{"compound": "KPdPS4", "space_group": "P4_2/mnm", "system": "T/K = 300", "method": "r2SCAN+rVV10", "Λ_median of heat-carrying phonons [nm]": 6.0, "median group velocity of heat-carrying phonons [km s⁻¹]": 2.8, "median lifetime of the phonons responsible for heat conduction [ps]": 1.8}